Computed values

r²SCAN+rVV10 run on GaAlSb2 (P-4m2), K on Al's site, an ordered alloy finished: Bader charge of the K atom (defect charge -1) = 0.72 e, Bader charge of the K atom (defect charge -2) = 0.72 e
PBEsol ΔSCF on r²SCAN+rVV10 geometries run on pristine Co(0001), surface Co atom (bonded to H and 9 Co, and to O of the adsorbate; 0.1 Å above the adsorbate-free surface's top heavy atom) beside the adsorbed product of the step OMe* → H2C=O* + H* (earlier: OMe is adsorbed alone), surface coverage 1.19 nm⁻² (remark: its calibration, in a metal, may not carry over; the product may have lower forms; about the mean of a spin-split line) finished: core-level Co 2p3/2 binding energy (from the Fermi level, calibrated to one measured line) = 778.18 eV
PBEsol run on K-doped polar orthorhombic Hf0.5Zr0.5O2 (Pca2₁) with K on 6.25% of cation sites and charge-compensating vacancies on 4.69% of O sites, 0 GPa, Hf15Zr15K2O61 quasirandom supercell, single configuration, single domain, 1-axis on the long axis, 3-axis on the polarization vector as defined from cubic fluorite (remark: not checked against measurements; a more distorted form of the stress-free polar phase is lower) finished: piezoelectric constant e33 = -1.10 C/m², piezoelectric constant e31 = -1.19 C/m², piezoelectric constant e32 = -1.59 C/m², piezoelectric constant e15 = -0.19 C/m², piezoelectric constant e24 = 0.49 C/m²
rev-vdW-DF2 run on HCl* dissociation step to Cl* + H* on RhAl(110), Al/Rh termination, 8.9 O per nm² precoverage, simulation cell of 1.01 nm² in the surface plane (remark: the saddle has no imaginary mode on a rigid slab; the surface itself rearranges; may include a further rebuilding of the surface) finished: Cl-H distance in the transition state (breaking bond) = 1.40 Å, net Bader charge on the adsorbate in the transition state = -0.14 e, zero-point correction to the forward barrier = -0.05 eV